DFT results

| Formula | System | Method | Remark | Result |
|---|---|---|---|---|
| oxygen vacancy (V_O) close to the interface between amorphous HfO2 and amorphous Al2O3 | at a depth of 4.2 Å in amorphous Al2O3 from interface 2, 3-fold coordinated by Al, EF = E_VBM of a-HfO2, relative to molecular O2 | HISS | one site in one model; not checked against measurements | ΔEf, charge state +1 3.02 eV; ΔEf, charge state 0 6.72 eV |
| interstitial O in amorphous In-Ga oxide (In:Ga = 1:2) | at a site where it rests at charge 0 as a peroxide ion, with O bonded to Ga at 1.97 Å, Ga at 1.99 Å, and O bonded to Ga at 2.13 Å, In at 2.23 Å, Fermi level at the conduction band minimum, against ½O2 | HISS | a learned potential made the glass; not checked against measurements, and a related check on crystals missed; one site in one model | ΔEf (charge 0) 1.03 eV; ΔEf (charge -2) -1.72 eV |